Simulation summary

formula  space group  system  method  surface energy γ [J m⁻²]
iodosyl trifluoride  P212121  (0 1 1) surface plane, F termination above F and F  r2SCAN+rVV10  0.21
B2 CdSm  -  (1 1 1) surface plane, half a layer of Cd termination above Sm  r2SCAN meta-GGA  1.07